DFT results

* Ba3GaO4F (I4/mcm): GGA-PBEsol calculated band gap 4.12 eV
* YSn$_3$As$_4$ (No. 221): GGA-PBEsol formation energy -0.40 eV per atom
* Mg$_4$Hg$_2$Te$_3$S$_3$ (No. 1): PBEsol+D3 electron effective mass 0.16 electron masses
* Cd$_2$AuZn$_3$ (No. 166): HSE density of states within about 0.2 eV of the Fermi level 0.201 states/eV per atom
* Nb$_2$VRh (No. 123): PET-OMat-S (machine-learned potential) lowest optical phonon at the zone centre (negative if imaginary) 129.0 cm⁻¹
* ZrAuAl$_2$ (No. 123): GGA-PBEsol bulk modulus 129 GPa
* CsAgMgTe$_2$ (No. 119): PET-OMat-S+D3(BJ) (machine-learned potential) formation energy -0.78 eV per atom
* PrYO$_2$ (No. 166): HISS density of states within about 0.2 eV of the Fermi level 0.151 states/eV per atom, spin polarisation near the Fermi level -0.95 %, largest spin moment on one atom 1.919 μB
* Rb$_2$PtTe$_2$ (No. 71): GGA-PBEsol volume 34.2 Å³ per atom
* LuZnSn$_2$ (No. 129): GGA-PBEsol volume 21.6 Å³ per atom
* Ag$_2$ScAlO$_4$ (No. 164), 1 + 1 superlattice: BEEF-vdW volume 13.0 Å³ per atom
* GaB$_3$N$_4$ (No. 6), on the lattice of ScB3N4: HSE lowest optical phonon at the zone centre (negative if imaginary) 204.4 cm⁻¹
* PdGe$_2$TeS$_4$Se (No. 1): rVV10 (remark: doubtful: the gap is so narrow that the bands may be crossed or inverted) calculated smallest direct gap 0.616 eV
* CoNiCd$_2$ (No. 123): r2SCAN+rVV10 formation energy 0.19 eV per atom
* AgPt (No. 129), 4 + 4 superlattice: r²SCAN resistivity from phonons at 300 K (in the basal plane) 9.977 μΩ cm, resistivity from phonons at 300 K (along c) 19.97 μΩ cm, electron-phonon coupling constant λ 0.495, electrons' mean free path at 300 K 12.31 nm
* AuInSn$_2$ (No. 99): GGA-PBEsol elastic constant C13 55.61 GPa, elastic constant C33 75.32 GPa, elastic constant C44 2.06 GPa, Drude plasma energy (mean over directions) 8.575 eV, Drude plasma energy (in the basal plane) 8.971 eV, Drude plasma energy (along c) 7.721 eV